formula; space group; system; method; remark; energy relative to the R3 order with 46% unlike pairs [meV/atom]
CdZnSn₂O₆; R3; R3 ordered phase, 100% dissimilar pairs; DFT-PBEsol; -; 5.149
ScGa₂AlO₆; R3; R3 ordered phase, 54% dissimilar pairs; revPBE; doubtful: it includes the strain energy of another functional's geometry; -2.071